[PBEsol] cubic lead hafnate (Pm3̄m): isotropic shear modulus μ (Hill approximation) = 92.80 GPa, VRH-averaged elastic modulus E = 237.8 GPa, elastic stiffness constant C11 = 357.7 GPa, elastic stiffness constant C12 = 93.18 GPa, elastic stiffness constant C44 = 72.97 GPa
[PBEsol] MnFe₂Co (C2/m): DOS within ~0.2 eV of EF = 1.054 states/eV per atom, spin polarization P close to the Fermi level = 41.09 %, largest atomic spin magnetic moment = 2.539 μ_B
[PBEsol] SrZn₅ (P6/mmm), cell parameters taken from LaZn₅: DOS within ~0.2 eV of EF = 0.358 states/eV per atom
[r²SCAN] wurtzite cadmium selenide (P6₃mc), under biaxial strain of +2.4% in the (0001) plane: mh* (harmonic average over directions) = 0.243 m_0, energy relative to the unstrained structure = 7.836 meV/atom, mean in-plane stress σ∥ (positive = tensile) = 1.904 GPa; vs experiment: unstrained CdSe (P63mc): hole mass 0.6 m_e
[rev-vdW-DF2] MnBN₂ (P3̄m1), P = 8 GPa (remark: doubtful): magnetic moment per atom = 0.08 μB/atom
[PET-OMat-S (machine-learned potential)] GaAlN2 (Pmn21): ΔHf = -0.99 eV per atom
[SCAN] barium trisulfide (P4̄2₁m) (remark: doubtful: it includes the strain energy of another functional's geometry): ΔHf = -1.30 eV per atom
[PET-OMat-S (machine-learned potential)] InGaNAs (R3m), -1% biaxial strain in the (11-20) plane: energy relative to the unstrained structure = 1.113 meV/atom, mean in-plane stress σ∥ (positive = tensile) = -0.957 GPa
[r²SCAN] Co₆HfZr₂Si₆ (C2/m), under biaxial strain of -1.6% in the (001) plane: unit-cell edge length a = 13.98 angstrom, b = 5.167 angstrom, unit-cell parameter c = 5.510 angstrom, theoretical density = 7.572 g/cm^3, avg. NN distance rNN = 2.324 angstrom, minimum distance from Zr to its nearest neighbors = 2.819 angstrom
[SevenNet-l3i5 (machine-learned potential)] NdPt₅ (P6/mmm), under uniaxial strain of +1% in the [0001] direction: energy relative to the unstrained structure = 1.399 meV/atom, uniaxial tensile stress (negative in compression) = 2.374 GPa
[PBE] α-beryllium oxide: ΔHf = -2.76 eV per atom; vs experiment: formation enthalpy -145 kcal/mol (298 K)
[LDA] zinc oxide, two-dimensional structure: avg. NN distance rNN = 1.972 angstrom, z_max − z_min of the atomic positions = 0.000 angstrom, unit-cell edge length a = 2.789 angstrom, mean distance d_avg of the 4 nearest atoms from the Zn site = 1.972 angstrom
[PBE+D3(BJ)] Zn2SSe (R3m): ΔHf = -0.76 eV per atom
[PBE+D3(BJ)] sodium selenate (Fddd): theoretical band gap Eg = 2.86 eV
[PBEsol] ZnGeSi₂N₄ (I4̄), P = 6 GPa: unit-cell edge length a = 4.649 angstrom, unit-cell parameter c = 8.012 angstrom, theoretical density = 4.799 g/cm^3, avg. NN distance rNN = 1.839 angstrom, minimum distance from Ge to its nearest neighbors = 2.226 angstrom, longest Ge bond length in the first coordination shell = 2.226 angstrom
[LDA] NbN (Fm-3m) (remark: doubtful: it includes the strain energy of another functional's geometry): ΔHf = -1.42 eV per atom; vs experiment: NbN (phase not stated): formation enthalpy -56.2 kcal/mol (298 K)
[PBE] G-phase Hf₆Co₁₆Si₇: magnetic moment per atom = 0.00 μB/atom
[PBE] GeSi₃O₈ (C2/m), under biaxial strain of -1% in the (010) plane: volume per atom = 8.3 Å^3/atom
[PBEsol] Pb2HfTiO6 (I4mm), +2% biaxial strain in the (100) plane: effective mass of electrons = 0.49 m_0
[PBE] zinc blende silicon carbide: bulk modulus B0 = 213 GPa; vs experiment: bulk modulus 220 GPa (β)
[PBE] TaMo₅N₆ (C2/m): theoretical band gap Eg = 0.00 eV
[PET-OMAD-S (machine-learned potential)] zinc blende tungsten mononitride: total energy with respect to the WC structure type = 355.6 meV/atom
[GFN1-xTB (tight binding)] Al₅P₂As₃ (R3m) (remark: without LO-TO splitting): maximum zone-center phonon frequency (no LO-TO splitting) = 428 cm-1
[PBE] Cu2CdZnO4 (Cm): theoretical density = 5.890 g/cm^3, avg. NN distance rNN = 1.998 angstrom, unit-cell edge length a = 12.18 angstrom, b = 3.341 angstrom, unit-cell parameter c = 5.706 angstrom, angle β between the conventional lattice vectors a and c = 116.4 deg